Simulation summary

| Compound | Space group | System | experiment | Functional | Remark | Result |
|---|---|---|---|---|---|---|
| MgAg2SiSe4 | Pmn21 | - | - | r²SCAN | - | theoretical density 4.831 g cm⁻³; mean nearest-neighbour (NN) spacing 2.402 Å; unit cell dimension a 7.985 Å; length of lattice vector b 7.334 Å; lattice parameter c 6.856 Å; average nearest-neighbor distance at the 4-coordinate Ag site 2.657 Å |
| orthorhombic FrLiHgTeSe | C222$_{1}$ | - | - | GGA-PBEsol | - | B$_{0}$ 22 GPa |
| orthorhombic TiNb$_{2}$TaC$_{4}$ | Pmm2 | - | - | GGA-PBEsol | - | lowest zone-centre optic mode frequency (negative when imaginary) 129.8 cm-1; electron-phonon coupling parameter 0.642; mean free path of electrons at 300 K 4.918 nm |
| Fr2Ag2TiTe4 | C222 | - | - | r²SCAN | - | mean electronic dielectric constant ε$_{∞}$ 5.831; direction-averaged n(0) 2.415 |
| monoclinic Sr$_{2}$P$_{2}$O$_{7}$ | C2/m | shear strain of +1.12% between the [001] and [010] directions | unstrained Sr2P2O7 (α, Pnma): static permittivity = 7.1 (ceramic, at microwave frequency) | r²SCAN | - | total (electronic + ionic) dielectric constant 7.8 |
| rhombohedral PbSnSe$_{2}$ | R3m | - | - | WC | - | calculated bandgap energy 0.54 eV |
| rhombohedral CaCdO$_{2}$ | R$\bar{3}$m | - | - | vdW-DF-cx | - | harmonic average of the effective mass of holes over crystal directions 0.792 mₑ |
| Li2MgBr4 | Cmmm | - | - | GGA-PBEsol | - | lowest zone-centre optic mode frequency (negative when imaginary) 69.84 cm-1 |
| tetragonal ordered Mg$_{0.5}$Hg$_{0.5}$Te | I$\bar{4}$2d | - | - | GGA-PBEsol | - | formation energy from the elements -0.47 eV per atom |
| tetragonal Rb$_{2}$GaH$_{5}$ | I4mm | - | - | WC | - | volume 17.4 A^3/atom |
| Sr2HgI4 | R-3m | - | - | LDA | without LO-TO splitting | ω$_{max}$(Γ) 163 cm-1 |
| rhombohedral BaBi$_{2}$Se$_{4}$ | R$\bar{3}$m | fixed BaBi$_{2}$S$_{4}$ cell | - | HSE06 | - | calculated minimum direct energy gap 1.015 eV |
| rhombohedral SrNiCu$_{2}$ | R3m | - | - | r²SCAN | - | volume 19.0 A^3/atom |
| monoclinic Sr$_{2}$InSbO$_{6}$ | C2/m | - | - | MS2 | doubtful: it includes the strain energy of another functional's geometry | formation energy from the elements -2.38 eV per atom |
| tetragonal B$_{4}$PAsSb$_{2}$ | I$\bar{4}$2m | under biaxial strain of +3% in the (001) plane | - | PBEsol on HSE06 bands + SOC | doubtful | directionally averaged electron mobility at 300 K 1306 cm² V⁻¹ s⁻¹; average electron mobility in the strained plane at 300 K 1835 cm² V⁻¹ s⁻¹; μ$_{e}$,⊥(300 K) along the strain-plane normal 247.4 cm² V⁻¹ s⁻¹; μ$_{h}$ (300 K, directional average) 2728 cm² V⁻¹ s⁻¹; mean μ$_{p}$ within the strained plane at T = 300 K 2568 cm² V⁻¹ s⁻¹; 300 K hole mobility in the direction normal to the strained plane 3048 cm² V⁻¹ s⁻¹ |
| tetragonal Ag$_{2}$ZnGeTe$_{4}$ | I$\bar{4}$2m | - | - | rev-vdW-DF2 | - | DOS within ~0.2 eV of E$_{F}$ 0.216 states/eV per atom |